DFT results

According to HSE, Ta6NbWC4N4 in Fmm2, #42 (remark: doubtful: it includes the strain energy of another functional's geometry) has a ΔH_mix relative to Ta3NbC2N2 (Pmm2) and Ta3WC2N2 (Pmm2) of -2.267 meV/atom.